First-principles data

r2SCAN predicts that AlCu3 (No. 12) has a phonon-limited resistivity at 300 K along the most conductive direction (r2SCAN, with any spin-orbit correction) of 4.18 micro-ohm cm.

r2SCAN gives InN3Zr4 (No. 194) a phonon-limited resistivity at 300 K along the most conductive direction (r2SCAN, with any spin-orbit correction) of 60.95 micro-ohm cm.

r2SCAN predicts that Pd6YZr (No. 123) has a phonon-limited resistivity at 300 K along the most conductive direction (r2SCAN, with any spin-orbit correction) of 5.98 micro-ohm cm.

r2SCAN predicts that SeSiZr (No. 129) (spin-orbit: if heavy) has a phonon-limited resistivity at 300 K along the most conductive direction (r2SCAN, with any spin-orbit correction) of 15.27 micro-ohm cm, a ratio of worst-direction to best-direction resistivity in r2SCAN, after any SOC correction of 3.84, a resistivity due to phonon scattering at 77 K, calculated with Ziman's formula of 2.00 micro-ohm cm, a (1/ρ)(dρ/dT) of the phonon-limited resistivity at 300 K in r2SCAN with any SOC correction of 0.401 % per K, a Drude relaxation time at 300 K (r2SCAN, with any spin-orbit correction) of 58.0 fs and a plasma frequency (r2SCAN, with any SOC correction) of 2.04 eV.

r2SCAN predicts that AlBe4Cu (No. 216) (spin-orbit: if heavy) has a phonon-limited resistivity at 300 K along the most conductive direction (r2SCAN, with any spin-orbit correction) of 8.31 micro-ohm cm, a ratio of worst-direction to best-direction resistivity in r2SCAN, after any SOC correction of 1.00, a phonon-limited resistivity at 77 K from the Ziman formula (r2SCAN, including any spin-orbit correction) of 0.51 micro-ohm cm, a phonon-limited TCR at 300 K of 0.504 % per K, a Drude relaxation time at 300 K (r2SCAN, with any spin-orbit correction) of 27.2 fs and a plasma frequency (r2SCAN, with any SOC correction) of 4.66 eV.

r2SCAN gives GaOTi3 (No. 63) a phonon-limited resistivity at 300 K along the most conductive direction (r2SCAN, with any spin-orbit correction) of 27.02 micro-ohm cm.

r2SCAN gives Al5Ti3Zn4 (No. 47) (spin-orbit: if heavy) a phonon-limited resistivity at 300 K along the most conductive direction (r2SCAN, with any spin-orbit correction) of 7.88 micro-ohm cm, a ratio of worst-direction to best-direction resistivity in r2SCAN, after any SOC correction of 1.21, a phonon-limited resistivity at 77 K from the Ziman formula (r2SCAN, including any spin-orbit correction) of 0.77 micro-ohm cm, a (1/ρ)(dρ/dT) of the phonon-limited resistivity at 300 K in r2SCAN with any SOC correction of 0.403 % per K, a Drude relaxation time at 300 K (r2SCAN, with any spin-orbit correction) of 24.4 fs and a plasma frequency (r2SCAN, with any SOC correction) of 4.76 eV.

r2SCAN gives As2SeY3 (No. 71) (spin-orbit: if heavy) a phonon-limited resistivity at 300 K along the most conductive direction (r2SCAN, with any spin-orbit correction) of 16.32 micro-ohm cm, a ratio of worst-direction to best-direction resistivity in r2SCAN, after any SOC correction of 1.07, a phonon-limited resistivity at 77 K from the Ziman formula (r2SCAN, including any spin-orbit correction) of 2.40 micro-ohm cm, a (1/ρ)(dρ/dT) of the phonon-limited resistivity at 300 K in r2SCAN with any SOC correction of 0.365 % per K, a Drude relaxation time at 300 K (r2SCAN, with any spin-orbit correction) of 15.9 fs and a plasma frequency (r2SCAN, with any SOC correction) of 4.26 eV.